Computed values

| Formula | System | Functional | Remark | Result |
|---|---|---|---|---|
| the fcc Cu(111) / 4 atomic planes of bcc Mo(110) / fcc Cu(111) junction | listed from the bottom up, matched at 10:8:10 surface cells, strained by up to 1.1%, each crystal's close-packed rows turned from the last one's by 6° then 6°, the two leads aligned | PBEsol + Landauer transport | the same calculation in r2SCAN missed its lab check on sharp joins of pure metals; an idealized interface | resistance-area product 1.34 fΩ m²; average probability of electron reflection 59.8 %; areal Landauer conductance 0.4459 ×10¹⁵ S/m² |
| the Σ33 (714)[11-2] symmetric tilt grain boundary in fcc Al | - | LAK + Landauer transport | the same calculation in r2SCAN missed its lab check | resistance-area product 0.399 fΩ m²; average probability of electron reflection 35.4 %; areal Landauer conductance 0.8876 ×10¹⁵ S/m² |
| Rh-site Al at a CsCl-type RhAl asymmetrical GB (Σ75, (3 -4 0)/(2 -11 10), 52.2°) | lowest-energy configuration found, 1.5 antisites/nm² | r²SCAN + Landauer transport | this method missed its lab check on pure metals' clean boundaries; a lower structure may exist; may not be converged | resistance-area product 4.12 fΩ m²; average probability that an electron coming from the (3 -4 0) grain is reflected 63.3 %; average probability that an electron coming from the (2 -11 10) grain is reflected 63.2 %; areal Landauer conductance 0.1537 ×10¹⁵ S/m² |
| Σ11 (441)/(-2-25)[1-10] asymmetric tilt grain boundary in fcc Ag | - | r²SCAN + Landauer transport | this method missed its lab check; a lower structure may exist; may depend on the cell's size | resistance-area product 0.164 fΩ m²; average probability that an electron coming from the (441) grain is reflected 14.1 %; average probability that an electron coming from the (-2-25) grain is reflected 11.2 %; areal Landauer conductance 0.7729 ×10¹⁵ S/m² |
| fcc Cu(111) / Y-terminated C15 Al2Y(111) junction | sequence from the lowest layer up, 19:4 near-coincidence of surface cells, strains within 0.4%, 23° rotation between one crystal's close-packed rows and the next's | r²SCAN + Landauer transport | this method missed its lab check on sharp joins of pure metals; an idealized interface | resistance-area product 1.74 fΩ m²; average electron reflection coefficient, incident from the bottom Cu 73.4 %; mean electron reflection probability for incidence from the upper Al2Y 29.4 %; areal Landauer conductance 0.2961 ×10¹⁵ S/m² |
| (11-20) twin boundary in WC-type WC | - | LAK + Landauer transport | the same calculation in r2SCAN missed its lab check on pure metals' clean boundaries | resistance-area product 12.4 fΩ m²; average probability of electron reflection 71.5 %; areal Landauer conductance 0.05778 ×10¹⁵ S/m² |
| 91° (9 -1 2)/(0 1 -5) asymmetric grain boundary in C11b MoSi2 | - | r²SCAN + Landauer transport | this method missed its lab check on pure metals' clean boundaries; sensitive to the cell, as the crystal has few channels | resistance-area product 22.2 fΩ m²; average probability that an electron coming from the (9 -1 2) grain is reflected 70.5 %; average probability that an electron coming from the (0 1 -5) grain is reflected 75.5 %; areal Landauer conductance 0.03293 ×10¹⁵ S/m² |
| asymmetric Σ3 (110)/(114)[1-10] tilt grain boundary in CsCl-type RuAl | - | PBEsol + Landauer transport | the same calculation in r2SCAN missed its lab check on pure metals' clean boundaries | resistance-area product 1.29 fΩ m²; average probability that an electron coming from the (110) grain is reflected 64.0 %; average probability that an electron coming from the (114) grain is reflected 62.8 %; areal Landauer conductance 0.4908 ×10¹⁵ S/m² |
| 7 atomic planes of B1 TiN(111), N-terminated, between CsCl-type RuSi(110) electrodes | layers given from bottom to top, coincidence supercell of 7:11:7 surface cells, strain ≤ 2.6%, close-packed directions rotated by 17° then 17° from one crystal to the next | PBEsol + Landauer transport | the same calculation in r2SCAN missed its lab check on sharp joins of pure metals; an idealized interface | resistance-area product 6.84 fΩ m²; average probability of electron reflection 74.1 %; areal Landauer conductance 0.1083 ×10¹⁵ S/m² |
| Σ37 (743)[-111] symmetric tilt grain boundary in bcc W | - | r²SCAN + Landauer transport | this method missed its lab check; may depend on the cell's size; may not be converged | resistance-area product 1.18 fΩ m²; average probability of electron reflection 49.7 %; areal Landauer conductance 0.4200 ×10¹⁵ S/m² |
| C54 TiSi2(001) homojunction with 3.4 F at./nm² at the interface | named from the bottom of the stack upward, close-packed rows mutually parallel, a and c taken as the shortest and longest axes | r²SCAN + Landauer transport | this method missed its lab check on sharp joins of pure metals; an idealized interface | resistance-area product 2.00 fΩ m²; average probability of electron reflection 51.8 %; areal Landauer conductance 0.2595 ×10¹⁵ S/m² |
| Σ73 (981)[-111] symmetric tilt grain boundary in bcc Mo | - | LAK + Landauer transport | the same calculation in r2SCAN missed its lab check | resistance-area product 0.530 fΩ m²; average probability of electron reflection 37.2 %; areal Landauer conductance 0.7028 ×10¹⁵ S/m² |
| asymmetric 48° (-1 1 0 2)/(-1 1 0 0) grain boundary in hcp Ru | - | r²SCAN + Landauer transport | this method missed its lab check; may not be converged | resistance-area product 0.566 fΩ m²; average probability that an electron coming from the (-1 1 0 2) grain is reflected 52.0 %; average probability that an electron coming from the (-1 1 0 0) grain is reflected 41.6 %; areal Landauer conductance 0.8267 ×10¹⁵ S/m² |
| the bcc Mo(110) / 3 atomic planes of Ta-terminated rock-salt TaN(111) / bcc Mo(110) junction | listed from the bottom up, matched at 6:5:6 surface cells, strained by up to 0.9%, each crystal's close-packed rows turned from the last one's by 19° then 19° | PBEsol + Landauer transport | the same calculation in r2SCAN missed its lab check on sharp joins of pure metals; an idealized interface | resistance-area product 1.57 fΩ m²; average probability of electron reflection 65.8 %; areal Landauer conductance 0.4185 ×10¹⁵ S/m² |
| bcc Mo(110) / 1 atomic plane of hcp Ru(0001) / bcc Mo(110) junction | layers given from bottom to top, coincidence supercell of 14:15:14 surface cells, strain ≤ 1.8%, close-packed directions rotated by 11° then 11° from one crystal to the next | LAK + Landauer transport | the same calculation in r2SCAN missed its lab check on sharp joins of pure metals; an idealized interface; a layer is distorted or partly rebuilt | resistance-area product 0.819 fΩ m²; average probability of electron reflection 48.0 %; areal Landauer conductance 0.5868 ×10¹⁵ S/m² |
| the asymmetric 48.2° grain boundary (5 -7 1)/(-1 -1 1) (Σ15) in CsCl-type IrAl | - | LAK + Landauer transport | the same calculation in r2SCAN missed its lab check on pure metals' clean boundaries; may not be converged | resistance-area product 9.59 fΩ m²; average probability that an electron coming from the (5 -7 1) grain is reflected 73.5 %; average probability that an electron coming from the (-1 -1 1) grain is reflected 73.3 %; areal Landauer conductance 0.07654 ×10¹⁵ S/m² |